First-principles data

With optB86b-vdW, we obtain for BaGa4 (I4/mmm, #139) an E_form of -0.50 eV atom⁻¹.

Calculations on AgBa3Bi4O12 (I4/mmm, #139) with r²SCAN yield an E_form of -1.65 eV atom⁻¹.

With GGA-PBEsol, we obtain for Sc5MoTcC7 (Amm2) an E_form of -0.53 eV atom⁻¹.

In experiments on CaO2 (C11, I4/mmm), the formation enthalpy is -652.7 kJ/mol, or -2.255 eV/atom (298.15 K). With r2SCAN+rVV10, we obtain for calcium dioxide (CaO2) (C2/c, #15) an E_form of -2.23 eV atom⁻¹.

With r²SCAN, we obtain for AgAsIn2S2 (Cmc21, #36) an E_form of -0.50 eV atom⁻¹.

With r²SCAN, we obtain for C4Hf3Sc (R-3m, #166) an E_form of -0.91 eV atom⁻¹.

Calculations on In3Te4 (R-3m) with optB86b-vdW yield an E_form of -0.28 eV atom⁻¹.

Calculations on CuPtO2 (Pmna) with r2SCAN+U yield an E_form of -0.71 eV atom⁻¹.

With r2SCAN+rVV10, we obtain for B2S4W (P3m1, #156) an E_form of -0.66 eV atom⁻¹.

With r²SCAN, we obtain for C3Mo2Zr2 (C2/m, #12) an E_form of -0.62 eV atom⁻¹.

With r²SCAN, we obtain for Mo2O11P2 (Fmm2, #42) an E_form of -2.16 eV atom⁻¹.

With r²SCAN, we obtain for LaNiO4Sr (I4mm, #107) an E_form of -2.65 eV atom⁻¹.

Calculations on Be4CuO5 (P-4m2, #115) with r2SCAN+U yield an E_form of -2.58 eV atom⁻¹.

Calculations on GaIn3P4 (Pmn21, #31) with HSE yield an E_form of -0.37 eV atom⁻¹.

Calculations on CsHgAlTe3 (P21/c) with r²SCAN yield an E_form of -0.71 eV atom⁻¹.

With HSEsol, we obtain for As3CdGa3S2Zn (Cm, #8) an E_form of -0.59 eV atom⁻¹.

Measurements on Mg3Sb2 (α, P-3m1) find a formation enthalpy of -71.74 kcal/mol, or -0.6222 eV/atom (298 K). With r²SCAN, we obtain for trimagnesium diantimonide (Mg3Sb2) (P2/m, #10) an E_form of -0.50 eV atom⁻¹.

With r²SCAN, we obtain for Dy2Ni2PbSb (P-4m2, #115) an E_form of -0.75 eV atom⁻¹.

With optB88-vdW, we obtain for Ta2W3Si10 (I4/mmm) an E_form of -0.22 eV atom⁻¹.

With GGA-PBEsol, we obtain for Rb2In2Sb2I (I4/mmm) an E_form of -0.56 eV atom⁻¹.

With r2SCANh, we obtain for orthorhombic perovskite lead zirconium oxide (Pbam, #55) an E_form of -2.72 eV atom⁻¹.

With r2SCAN+rVV10, we obtain for HfK2O6Re (Fm-3m, #225) an E_form of -2.56 eV atom⁻¹.

Calculations on BeCdSn2P4 (I-4) with HSE yield an E_form of -0.20 eV atom⁻¹.

Calculations on Cu4InSn (F-43m) with r²SCAN yield an E_form of 0.04 eV atom⁻¹.